First-principles data

[r2SCAN+rVV10] Co2GaRh3S8 [R-3m]: rigidity modulus = 51 GPa, modulus of elasticity = 133 GPa